Calculated properties

r²SCAN+rVV10 predicts that Sm3Hg8 (space group R-3m) has a mass density of 13.12 g/cm3, a signed distance to the hull of all other phases (positive above) of 23 meV atom⁻¹ and a total DOS at the Fermi energy of 0.38 per eV per atom. r2SCAN gives AlCo<sub>3</sub>Lu<sub>2</sub> (space group R-3m, #166) (without spin polarization) a mean atomic volume of 14.9 A^3/atom.